Q: What does DFT-LDA give for monoclinic AlGa₃InSb₅ (No. 8) (uniaxial [1-100] strain of +1.5%)?
A: The volume is 30 Å³ per atom.

Task: estimate the DFT (PBEsol) result for orthorhombic HgPb₃Se₂Te₂ (No. 38).
Answer: median energy of optical transitions 2.105 eV